Calculated properties

formula  space group  theory  remark  ΔEf [eV atom⁻¹]
W-Co-Ir compound W2CoIr3  R-3m, no. 166  DFT (r2SCAN)  not the ground state; doubtful  0.17
hafnium zirconium vanadium nitride (HfZr2VN4)  I4/mmm, no. 139  DFT-PBEsol  not the ground state  -1.66